Simulation summary

Y2AuZn7 intermetallic in C222, orthorhombic, Al substitutional on Zn (site 2 of 5), 1 in 21 by DFT-r2SCAN => lattice volume change on a per-atom basis 0.034 %
Cl1 O3 Pb1 V1 in Pnma, orthorhombic, (001) surface plane, 7.1 Å film by HISS+SOC => ionization potential 8.57 eV
MgMoF6 (magnesium molybdenum fluoride) in C2/m, monoclinic, S substitutional on F (site 1 of 2), 1 in 24 by r²SCAN+rVV10 => M_tot per cell 7 μB, maximum local spin moment 1.276 μB
Sr4Al6O12S in I-43m by DFT-HSE06 => computed maximum gap around the Fermi energy 4.455 eV, computed HOMO-LUMO gap 4.455 eV
β1-Cu3Al in Fm-3m, cubic by OFR2 => density of states within about 0.4 eV of the Fermi energy 0.267 states/eV per atom
Mg1 S3 Te2 Zn4 in R3m, rhombohedral, (11-20) surface plane, 8.0 Å film by DFT-r2SCAN => surface energy σ 0.22 J/m2
K2LaReN4 (potassium lanthanum rhenium nitride) in I-4, tetragonal, (100) surface plane, 15.2 Å film by DFT (LDA) => computed Eg 1.88 eV
UPdCu4 in F-43m, neutral Pd vacancy, 24-atom cell, from the pure elements by r²SCAN-L (remark: doubtful: it includes the strain energy of another functional's geometry) => defect formation energy 2.53 eV
Ge1 O2 in Pna21, orthorhombic, (100) surface plane, 5.2 Å film by TASK => ionization potential 8.60 eV
CuNiAl12 in R-3 by PET-OMat-S (machine-learned potential) => θD from elastic constants 382.4 K
SrHfO3 (strontium hafnium oxide) in Cmcm, orthorhombic, In substitutional on Sr (4-fold site), 1 in 8 by DFT-r2SCAN => substitution energy E_sub 5.46 eV
Nb5AlSn2 in C2/c, Ta substituting for Nb (15-fold site), 1 in 20 by DFT-r2SCAN (remark: doubtful: the cells may differ in a second way, such as a distortion that only some of them made, so their differences needn't come from the stated change) => density of states within about 0.4 eV of the Fermi energy 0.570 states/eV per atom
InNbO3 in R-3, sheet, 1 layer by HSE12 => electron affinity (EA) 2.76 eV
Sr3YPt8 intermetallic in Cm, monoclinic, neutral Pt vacancy defect (site 1 of 4), 36-atom cell, from the pure elements by PET-OMat-S (machine-learned potential) => defect formation energy 2.06 eV
Sr3Ni4Sb4 (strontium nickel antimonide) in I-42m, tetragonal, Ca substitutional on Sr, 1 in 9 by PET-OMAD-S (machine-learned potential) => substitution energy E_sub -0.02 eV
TaS2 (tantalum sulfide) in R-3m, rhombohedral, Ga substitutional on Ta, 1 in 8 by rVV10 => density of states within about 0.4 eV of the Fermi energy 0.448 states/eV per atom